Simulation summary

Crystal & Space group & Theory & Result \\
\hline
ScMgSn & Pnma & r2SCAN & intraband plasma frequency 2.75 eV; rms electron group velocity at E_F 3.38 ×10⁵ m/s; ρ·λ 23.3 ×10⁻¹⁶ Ω m²; smallest intraband plasma frequency 2.21 eV; largest principal value of ω_p 3.01 eV; resistivity–mean free path product along the best axis 20.6 ×10⁻¹⁶ Ω m² \\
Ce3Ni2Si8 & Cmmm & r2SCAN & intraband plasma frequency 2.62 eV; rms electron group velocity at E_F 3.10 ×10⁵ m/s; ρ·λ 26.5 ×10⁻¹⁶ Ω m²; smallest intraband plasma frequency 1.72 eV; largest principal value of ω_p 2.98 eV; resistivity–mean free path product along the best axis 21.1 ×10⁻¹⁶ Ω m² \\
La2RuAg & Amm2 & r2SCAN & intraband plasma frequency 3.52 eV; rms electron group velocity at E_F 5.06 ×10⁵ m/s; ρ·λ 20.8 ×10⁻¹⁶ Ω m²; smallest intraband plasma frequency 3.38 eV; largest principal value of ω_p 3.61 eV; resistivity–mean free path product along the best axis 20.5 ×10⁻¹⁶ Ω m² \\
SrRhIrSn2 & P4/nmm & r2SCAN & intraband plasma frequency 3.73 eV; rms electron group velocity at E_F 5.04 ×10⁵ m/s; ρ·λ 18.7 ×10⁻¹⁶ Ω m²; smallest intraband plasma frequency 2.25 eV; largest principal value of ω_p 4.29 eV; resistivity–mean free path product along the best axis 14.2 ×10⁻¹⁶ Ω m² \\
MnPt6Ga & P4/mmm & r2SCAN & intraband plasma frequency 5.25 eV; rms electron group velocity at E_F 4.38 ×10⁵ m/s; ρ·λ 8.51 ×10⁻¹⁶ Ω m²; smallest intraband plasma frequency 5.16 eV; largest principal value of ω_p 5.29 eV; resistivity–mean free path product along the best axis 8.49 ×10⁻¹⁶ Ω m² \\
Y2Ni4InSi3 & P-4m2 & r2SCAN & intraband plasma frequency 4.56 eV; rms electron group velocity at E_F 4.90 ×10⁵ m/s; ρ·λ 12.0 ×10⁻¹⁶ Ω m²; smallest intraband plasma frequency 3.61 eV; largest principal value of ω_p 4.97 eV; resistivity–mean free path product along the best axis 10.1 ×10⁻¹⁶ Ω m² \\
Sr2Ir3PtSn4 & P-4m2 & r2SCAN & intraband plasma frequency 3.21 eV; rms electron group velocity at E_F 3.59 ×10⁵ m/s; ρ·λ 19.0 ×10⁻¹⁶ Ω m²; smallest intraband plasma frequency 1.98 eV; largest principal value of ω_p 3.67 eV; resistivity–mean free path product along the best axis 14.8 ×10⁻¹⁶ Ω m² \\
TlMnTiS3 & Cmcm & r2SCAN & intraband plasma frequency 1.73 eV; rms electron group velocity at E_F 2.97 ×10⁵ m/s; ρ·λ 51.6 ×10⁻¹⁶ Ω m²; smallest intraband plasma frequency 0.27 eV; largest principal value of ω_p 2.62 eV; resistivity–mean free path product along the best axis 23.5 ×10⁻¹⁶ Ω m² \\
Y2In & P-62m & r2SCAN & intraband plasma frequency 2.90 eV; rms electron group velocity at E_F 3.90 ×10⁵ m/s; ρ·λ 24.5 ×10⁻¹⁶ Ω m²; smallest intraband plasma frequency 1.13 eV; largest principal value of ω_p 4.76 eV; resistivity–mean free path product along the best axis 9.48 ×10⁻¹⁶ Ω m² \\
NiNb3S6 & P6322 & r2SCAN & intraband plasma frequency 1.74 eV; rms electron group velocity at E_F 2.30 ×10⁵ m/s; ρ·λ 39.4 ×10⁻¹⁶ Ω m²; smallest intraband plasma frequency 0.59 eV; largest principal value of ω_p 2.09 eV; resistivity–mean free path product along the best axis 27.6 ×10⁻¹⁶ Ω m² \\
Sr2ZnAl3 & Pmm2 & r2SCAN & intraband plasma frequency 4.45 eV; rms electron group velocity at E_F 6.65 ×10⁵ m/s; ρ·λ 17.5 ×10⁻¹⁶ Ω m²; smallest intraband plasma frequency 3.01 eV; largest principal value of ω_p 6.34 eV; resistivity–mean free path product along the best axis 9.17 ×10⁻¹⁶ Ω m² \\
La8P3OTe4 & R-3m & r²SCAN+rVV10 & intraband plasma frequency 2.40 eV; rms electron group velocity at E_F 3.71 ×10⁵ m/s; ρ·λ 34.9 ×10⁻¹⁶ Ω m²; smallest intraband plasma frequency 1.58 eV; largest principal value of ω_p 2.72 eV; resistivity–mean free path product along the best axis 27.7 ×10⁻¹⁶ Ω m² \\
YHf4Zn5 & P4/mmm & r2SCAN & intraband plasma frequency 2.43 eV; rms electron group velocity at E_F 3.39 ×10⁵ m/s; ρ·λ 31.1 ×10⁻¹⁶ Ω m²; smallest intraband plasma frequency 1.43 eV; largest principal value of ω_p 2.80 eV; resistivity–mean free path product along the best axis 23.4 ×10⁻¹⁶ Ω m² \\
RhGa2 & Cmcm & r2SCAN & intraband plasma frequency 4.14 eV; rms electron group velocity at E_F 5.81 ×10⁵ m/s; ρ·λ 18.7 ×10⁻¹⁶ Ω m²; smallest intraband plasma frequency 2.73 eV; largest principal value of ω_p 5.87 eV; resistivity–mean free path product along the best axis 10.2 ×10⁻¹⁶ Ω m² \\
Ni3RhSi4 & Pm & r2SCAN & intraband plasma frequency 4.24 eV; rms electron group velocity at E_F 5.93 ×10⁵ m/s; ρ·λ 16.9 ×10⁻¹⁶ Ω m²; smallest intraband plasma frequency 2.97 eV; largest principal value of ω_p 4.76 eV; resistivity–mean free path product along the best axis 13.0 ×10⁻¹⁶ Ω m² \\
EuMoF6 & R-3 & r²SCAN+U & intraband plasma frequency 0.37 eV; rms electron group velocity at E_F 0.53 ×10⁵ m/s; ρ·λ 210 ×10⁻¹⁶ Ω m²; smallest intraband plasma frequency 0.33 eV; largest principal value of ω_p 0.45 eV; resistivity–mean free path product along the best axis 154 ×10⁻¹⁶ Ω m² \\
Sr2Ag3Al & Cm & r2SCAN & intraband plasma frequency 3.00 eV; rms electron group velocity at E_F 3.76 ×10⁵ m/s; ρ·λ 22.8 ×10⁻¹⁶ Ω m²; smallest intraband plasma frequency 2.39 eV; largest principal value of ω_p 3.86 eV; resistivity–mean free path product along the best axis 15.8 ×10⁻¹⁶ Ω m² \\
MgPdZn2Ga & Cmcm & r2SCAN & intraband plasma frequency 6.22 eV; rms electron group velocity at E_F 10.3 ×10⁵ m/s; ρ·λ 13.5 ×10⁻¹⁶ Ω m²; smallest intraband plasma frequency 5.65 eV; largest principal value of ω_p 6.58 eV; resistivity–mean free path product along the best axis 11.8 ×10⁻¹⁶ Ω m² \\
Ta6Zn7 & R-3m & r2SCAN & intraband plasma frequency 2.39 eV; rms electron group velocity at E_F 3.29 ×10⁵ m/s; ρ·λ 30.8 ×10⁻¹⁶ Ω m²; smallest intraband plasma frequency 2.04 eV; largest principal value of ω_p 2.98 eV; resistivity–mean free path product along the best axis 22.3 ×10⁻¹⁶ Ω m² \\
Nb4C3As & P6_3/mmc & r2SCAN & intraband plasma frequency 3.55 eV; rms electron group velocity at E_F 5.11 ×10⁵ m/s; ρ·λ 20.9 ×10⁻¹⁶ Ω m²; smallest intraband plasma frequency 3.32 eV; largest principal value of ω_p 3.66 eV; resistivity–mean free path product along the best axis 19.7 ×10⁻¹⁶ Ω m² \\
Sr5InAl5 & P-6m2 & r2SCAN & intraband plasma frequency 2.43 eV; rms electron group velocity at E_F 3.34 ×10⁵ m/s; ρ·λ 31.5 ×10⁻¹⁶ Ω m²; smallest intraband plasma frequency 2.31 eV; largest principal value of ω_p 2.63 eV; resistivity–mean free path product along the best axis 28.2 ×10⁻¹⁶ Ω m² \\
SrMgZn2 & Pnma & r2SCAN & intraband plasma frequency 3.96 eV; rms electron group velocity at E_F 4.93 ×10⁵ m/s; ρ·λ 17.3 ×10⁻¹⁶ Ω m²; smallest intraband plasma frequency 3.21 eV; largest principal value of ω_p 5.08 eV; resistivity–mean free path product along the best axis 11.7 ×10⁻¹⁶ Ω m² \\
BaLa5Se8 & I-4 & r²SCAN+rVV10 & intraband plasma frequency 1.40 eV; rms electron group velocity at E_F 1.70 ×10⁵ m/s; ρ·λ 44.2 ×10⁻¹⁶ Ω m²; smallest intraband plasma frequency 1.33 eV; largest principal value of ω_p 1.54 eV; resistivity–mean free path product along the best axis 39.1 ×10⁻¹⁶ Ω m² \\
HoCuAs2 & P4/nmm & r2SCAN & intraband plasma frequency 5.46 eV; rms electron group velocity at E_F 11.1 ×10⁵ m/s; ρ·λ 20.3 ×10⁻¹⁶ Ω m²; smallest intraband plasma frequency 1.24 eV; largest principal value of ω_p 6.63 eV; resistivity–mean free path product along the best axis 13.9 ×10⁻¹⁶ Ω m² \\
EuCr(PO4)2 & C2/c & r²SCAN+U & intraband plasma frequency 0.55 eV; rms electron group velocity at E_F 0.51 ×10⁵ m/s; ρ·λ 109 ×10⁻¹⁶ Ω m²; smallest intraband plasma frequency 0.23 eV; largest principal value of ω_p 0.69 eV; resistivity–mean free path product along the best axis 75.8 ×10⁻¹⁶ Ω m² \\
GdNiGeSi & Cmcm & r2SCAN & intraband plasma frequency 4.17 eV; rms electron group velocity at E_F 5.90 ×10⁵ m/s; ρ·λ 17.7 ×10⁻¹⁶ Ω m²; smallest intraband plasma frequency 2.56 eV; largest principal value of ω_p 4.85 eV; resistivity–mean free path product along the best axis 13.2 ×10⁻¹⁶ Ω m² \\
Ba2Ca2Rh & C2/m & r²SCAN+rVV10 & intraband plasma frequency 2.01 eV; rms electron group velocity at E_F 3.14 ×10⁵ m/s; ρ·λ 40.4 ×10⁻¹⁶ Ω m²; smallest intraband plasma frequency 1.95 eV; largest principal value of ω_p 2.06 eV; resistivity–mean free path product along the best axis 38.1 ×10⁻¹⁶ Ω m² \\
Ce5ON4 & Immm & r2SCAN & intraband plasma frequency 3.13 eV; rms electron group velocity at E_F 3.18 ×10⁵ m/s; ρ·λ 20.9 ×10⁻¹⁶ Ω m²; smallest intraband plasma frequency 2.91 eV; largest principal value of ω_p 3.26 eV; resistivity–mean free path product along the best axis 19.8 ×10⁻¹⁶ Ω m² \\
Ti4TaAl3 & P4/mmm & r2SCAN & intraband plasma frequency 2.52 eV; rms electron group velocity at E_F 2.52 ×10⁵ m/s; ρ·λ 20.4 ×10⁻¹⁶ Ω m²; smallest intraband plasma frequency 1.65 eV; largest principal value of ω_p 2.86 eV; resistivity–mean free path product along the best axis 16.0 ×10⁻¹⁶ Ω m² \\
Sr2Cu2In & Immm & r2SCAN & intraband plasma frequency 3.77 eV; rms electron group velocity at E_F 5.31 ×10⁵ m/s; ρ·λ 20.9 ×10⁻¹⁶ Ω m²; smallest intraband plasma frequency 2.60 eV; largest principal value of ω_p 4.72 eV; resistivity–mean free path product along the best axis 14.9 ×10⁻¹⁶ Ω m² \\
TiCoNiSi & F-43m & r2SCAN & intraband plasma frequency 1.16 eV; rms electron group velocity at E_F 1.27 ×10⁵ m/s; ρ·λ 56.3 ×10⁻¹⁶ Ω m² \\
orthorhombic ruthenium diboride & - & r2SCAN & intraband plasma frequency 3.64 eV; rms electron group velocity at E_F 5.01 ×10⁵ m/s; ρ·λ 19.7 ×10⁻¹⁶ Ω m²; smallest intraband plasma frequency 3.24 eV; largest principal value of ω_p 4.30 eV; resistivity–mean free path product along the best axis 13.7 ×10⁻¹⁶ Ω m² \\